DFT-LDA predicts that a sheet of SnGeSSe (remark: doubtful) has an ionization energy of 4.83 eV.

GGA-PBE gives a 2D slab of gallium selenide (GaSe) (under an in-plane biaxial strain of +1.2%) an ionization energy of 5.78 eV.